| Compound | Symmetry | Functional | Result |
|---|---|---|---|
| B$_{4}$MgRh$_{4}$ | P4$_{2}$/nmc | DFT-r2SCAN | mean Bader charge (Mg) 1.69 e; mean Bader charge (Rh) -0.39 e; mean Bader charge (B) -0.03 e |
| La$_{3}$Pt$_{8}$Sb | R3m | DFT-r2SCAN | states at Fermi level with spin-orbit coupling 0.53 per eV per atom |